Calculated properties

Compound & Space group & Case & Theory & Remark & Result \\
\hline
silicon dioxide & P3$_{1}$21 & α-quartz prototype, biaxial tensile loading, ε$_{xx}$ = ε$_{yy}$, σ$_{zz}$ = 0, z ⊥ (11$\bar{2}$0) & RPBE & - & mean in-plane Cauchy stress at a biaxial strain of 8% 14.9 GPa; mean in-plane Cauchy stress at a biaxial strain of 10% 18.7 GPa; mean in-plane Cauchy stress at a biaxial strain of 12% 22.2 GPa; mean in-plane Cauchy stress at a biaxial strain of 14% 25.5 GPa; mean in-plane Cauchy stress at a biaxial strain of 16% 28.6 GPa; mean in-plane Cauchy stress at a biaxial strain of 18% 31.4 GPa \\
C & Fd-3m & in biaxial tension in (110), equal strains in the plane, free along its normal & DFT (PBEsol) & - & mean in-plane Cauchy stress at a biaxial strain of 12% 87.5 GPa; mean in-plane Cauchy stress at a biaxial strain of 14% 91.9 GPa; mean in-plane Cauchy stress at a biaxial strain of 16% 93.7 GPa; mean in-plane Cauchy stress at a biaxial strain of 18% 93.2 GPa; mean in-plane Cauchy stress at a biaxial strain of 20% 88.5 GPa \\
silicon nitride & P6$_{3}$/m & β-Si$_{3}$N$_{4}$ structure, equibiaxial tensile strain in the (11$\bar{2}$0) plane, out-of-plane lattice relaxed & r2SCAN meta-GGA & - & mean in-plane Cauchy stress at a biaxial strain of 0.8% 3.99 GPa; mean in-plane Cauchy stress at a biaxial strain of 2% 9.68 GPa; mean in-plane Cauchy stress at a biaxial strain of 4% 18.3 GPa; mean in-plane Cauchy stress at a biaxial strain of 6% 25.9 GPa; mean in-plane Cauchy stress at a biaxial strain of 8% 32.4 GPa; mean in-plane Cauchy stress at a biaxial strain of 10% 38.0 GPa \\
tungsten disilicide & I4/mmm & C11b phase, (100) equibiaxial tensile strain, relaxed along the plane normal & r2SCAN meta-GGA & past the first instability in r2SCAN & mean in-plane Cauchy stress at a biaxial strain of 10% 32.1 GPa; mean in-plane Cauchy stress at a biaxial strain of 11.4% 32.8 GPa; mean in-plane Cauchy stress at a biaxial strain of 12% 32.8 GPa; mean in-plane Cauchy stress at a biaxial strain of 13% 31.8 GPa; mean in-plane Cauchy stress at a biaxial strain of 14% 27.2 GPa \\
Rh & Fm-3m & in biaxial tension in (100), equal strains in the plane, free along its normal & r2SCAN meta-GGA & run without spin, though a magnetic state lies lower at the highest stress; past the first instability in r2SCAN & mean in-plane Cauchy stress at a biaxial strain of 8% 22.8 GPa; mean in-plane Cauchy stress at a biaxial strain of 9.3% 23.5 GPa; mean in-plane Cauchy stress at a biaxial strain of 10% 23.4 GPa; mean in-plane Cauchy stress at a biaxial strain of 10.5% 22.9 GPa; mean in-plane Cauchy stress at a biaxial strain of 11% 22.2 GPa; mean in-plane Cauchy stress at a biaxial strain of 12% 18.8 GPa \\
gallium(III) arsenide & F$\bar{4}$3m & biaxial tension, ε$_{xx}$ = ε$_{yy}$, σ$_{zz}$ = 0, z ⊥ (111) & r2SCAN meta-GGA & - & mean in-plane Cauchy stress at a biaxial strain of 12% 11.6 GPa; mean in-plane Cauchy stress at a biaxial strain of 14% 12.2 GPa; mean in-plane Cauchy stress at a biaxial strain of 16% 12.6 GPa; mean in-plane Cauchy stress at a biaxial strain of 18% 12.8 GPa; mean in-plane Cauchy stress at a biaxial strain of 20% 12.9 GPa; mean in-plane Cauchy stress at a biaxial strain of 22% 12.8 GPa \\
gallium(III) oxide & C2/m & β-Ga2O3 prototype, lattice parameters b < c < a, monoclinic angle β = 104°, equal biaxial tensile strains in (010), σ$_{⊥}$ = 0 & r2SCAN meta-GGA & past the first instability in r2SCAN & mean in-plane Cauchy stress at a biaxial strain of 8% 22.5 GPa; mean in-plane Cauchy stress at a biaxial strain of 8.5% 22.8 GPa; mean in-plane Cauchy stress at a biaxial strain of 9% 23.0 GPa; mean in-plane Cauchy stress at a biaxial strain of 10% 22.8 GPa; mean in-plane Cauchy stress at a biaxial strain of 11% 22.4 GPa; mean in-plane Cauchy stress at a biaxial strain of 12% 22.7 GPa \\
nickel monosilicide & Pnma & MnP structure with b < a < c, under (010) biaxial tension, equal in-plane strains, zero out-of-plane normal stress & r2SCAN meta-GGA & not well converged with the k-mesh, so an early peak may not be real & mean in-plane Cauchy stress at a biaxial strain of 20% -0.90 GPa \\